Calculated properties

We ran r²SCAN on CaB₁₂ (calcium dodecaboride) (space group Fm-3m) and found that its real relative permittivity (n² − k²) at 633 nm is 8.4 and its imaginary dielectric function ε2(633 nm) is 11. When SnAg₃Te₄ (space group I-42m) is calculated with r²SCAN+rVV10, the resistivity × MFP, worst axis is 31.6 ×10⁻¹⁶ Ω m². When Ce₃Li₅S₈ (space group R-3m) is calculated with r²SCAN, the electron occupation of the 5d subshell per cerium atom is 2.1, the electron occupation of the 4f subshell per cerium atom is 1.0, the barycentre of the filled part of the Ce 4f band referenced to the Fermi energy is -1.26 eV, the electron occupation of the 3p subshell per sulfur atom is 4.8 and the barycentre of the filled part of the S 3p band referenced to the Fermi energy is -2.47 eV. When Zr₄HfSc₃N₈ (space group R-3m) is calculated with r²SCAN, the electron occupation of the 3d subshell per scandium atom is 1.5, the barycentre of the filled part of the Sc 3d band referenced to the Fermi energy is -4.10 eV, the electron occupation of the 5d subshell per hafnium atom is 2.3, the barycentre of the filled part of the Hf 5d band referenced to the Fermi energy is -4.70 eV, the electron occupation of the 4d subshell per zirconium atom is 2.4 and the barycentre of the filled part of the Zr 4d band referenced to the Fermi energy is -4.32 eV. When Chevrel phase NpMo6Se8 (space group R-3) is calculated with r²SCAN, the electron occupation of the 6d subshell per neptunium atom is 1.8, the electron occupation of the 5f subshell per neptunium atom is 4.2, the barycentre of the filled part of the Np 5f band referenced to the Fermi energy is -0.97 eV, the electron occupation of the 4d subshell per molybdenum atom is 5.2, the barycentre of the filled part of the Mo 4d band referenced to the Fermi energy is -2.45 eV and the electron occupation of the 4p subshell per selenium atom is 4.4. We ran r²SCAN+rVV10 on Na2ZnGe2Se6 (space group I4/mcm) and found that its bulk elastic modulus is 22 GPa. When AgAcSeS (space group R-3m) is calculated with r²SCAN+rVV10, the electron DOS mass mde is 0.34 m_0, the CB effective density of states at 300 K is 5e+18 cm^-3, the E_CB2 − E_CB1 is 0.53 eV, the mh is 1.6 m_0, the DOS effective mass m*_DOS (holes) is 4.3 m_0 and the valence-band effective DOS at 300 K is 2.3e+20 cm^-3. We ran r²SCAN on Np₃Sr₂BaN₈ (space group R3m) and found that its Np spin moment magnitude (with SOC) is 1.00 μ_B and its net spin moment with SOC is 0.92 μB per formula unit.